First-principles data

formula	symmetry	method	result
monoclinic ordered SnGeSe₀.₅S₂.₅	P2₁, #4	r2SCAN+rVV10	directionally averaged hole effective mass (harmonic mean) 0.683 m0; mixing enthalpy with respect to P21/c SnGeSe₃ and P21/c SnGeS₃ 4.601 meV atom⁻¹
orthorhombic LaAuIn	Pnma, #62	PET-OMAD-S (machine-learned potential)	formation enthalpy -0.77 eV atom⁻¹